Simulation summary

MACE-MPA-0 (machine-learned potential) predicts that a neutral vacant Hf site in Hf-V-Ga compound HfV2Ga4 (I4/mmm) (28-atom cell, from the pure elements) has an E_f of 1.56 eV.
PBEsol gives neutral interstitial N in Mo-Ir-Rh compound Mo2Ir3Rh3 (P-6m2) (24-atom cell, from the pure elements) an E_f of 2.11 eV.
PBEsol predicts that a neutral S vacancy (site 2 of 2) in Y2MnZrS6 (R3) (30-atom cell, from the pure elements) has an E_f of 3.66 eV.
PET-OMat-S (machine-learned potential) gives a neutral vacant Al site (next to 8 Al, 3 Ti and 1 W) in Ti-Nb-W-Al compound TiNbWAl9 (Cm) (36-atom cell, from the pure elements) an E_f of 1.96 eV.
MACE-MPA-0 (machine-learned potential) predicts that a neutral vacant W site (site 3 of 3) in W-Rh compound W3Rh5 (Amm2) (32-atom cell, Rh-rich) has an E_f of 1.70 eV.
r2SCAN predicts that a neutral Cu interstitial in Zr3NiCu2Al3 (P31m) (27-atom cell, from the pure elements) has an E_f of 2.74 eV.
LDA gives a neutral vacant Ag site (next to 7 Ag, 2 Au and 2 Zn) in Au-Ag-Zn compound Au3Ag7Zn (P3) (33-atom cell, from the pure elements) (remark: doubtful: it includes the strain energy of another functional's geometry) an E_f of 1.43 eV.
r²SCAN+D3(BJ) predicts that a neutral vacant Pd site (site 2 of 3) in yttrium palladium germanide (Y4Pd3Ge) (Pmm2) (32-atom cell, from the pure elements) has an E_f of 2.19 eV.